Simulation summary

| Crystal | Case | Functional | Remark | Initial-state O 1s binding-energy shift (relative to its element's mean in the defect-free film) [eV] | Initial-state O 1s binding-energy shift (relative to the same atom without the defect) [eV] |
|---|---|---|---|---|---|
| amorphous InGaZnO4 of low density (5.53 g/cm³) | O atom (bonded to 1 In, 1 Ga and 1 Zn; to 2 In, 1 Ga and 1 Zn without the defect; 3.38 Å from the defect) at an O vacancy holding one H (charge -1; as H on metal; the missing O was bonded to 3 In and 1 Ga; nearest metals Zn at 1.4 Å, In at 1.8 Å, In at 2.3 Å, Ga at 3.0 Å and Ga at 3.5 Å) | r2SCAN | not checked against measurements; a learned potential made the glass; metals trap two of the electrons, and in HSE06 such forms are almost never as stable as charge +1; includes a lasting rearrangement of the glass; without the cell's charged background, about 0.2 eV higher per unit of positive charge; with the core hole its sign may differ | 0.26 | -0.24 |
| amorphous oxide with a metal composition of In:Ga:Zn = 2:1:1 | O atom (bonded to 1 In and 3 Zn; 3.91 Å from the defect) at an O vacancy (charge 0; the missing O was bonded to 1 In, 1 Ga and 2 Zn; nearest metals In at 1.5 Å, Ga at 1.8 Å, Zn at 1.8 Å, Zn at 2.8 Å and Ga at 3.7 Å) | r2SCAN | not checked against measurements; a learned potential made the glass; with the core hole its sign may differ | 0.13 | -0.04 |